{"compound": "Mn3GaN", "space_group": "Pm-3m, No. 221", "system": "no spin", "method": "SCAN", "calculated band gap [eV]": 0.00}
{"compound": "Ge2Si", "space_group": "C2/m, No. 12", "system": "at 2 GPa", "method": "Tersoff (force field)", "volume [Å³ per atom]": 21.2}
{"compound": "TlCl", "space_group": "Cmcm, No. 63", "system": "+1% biaxial strain in the (100) plane", "measured": "unstrained TlCl (CsCl type (B2), Pm-3m): static permittivity = 32 (at 0.5 to 1 MHz)", "method": "DFT-PBEsol", "static permittivity": 23.4}
{"compound": "Cu3Te2", "space_group": "P4mm, No. 99", "method": "WC", "density of states within about 0.2 eV of the Fermi level [states/eV per atom]": 0.397}